First-principles data

- Ni2FeSbO6 (R3): r²SCAN+U calculated minimum vertical gap between the valence and conduction bands 2.38 eV